r2SCAN+rVV10 gives TiV3C3 [R3m, #160] (-3% (0001) biaxial strain) a DOS near E_F (about ±0.2 eV) of 0.597 states/eV per atom.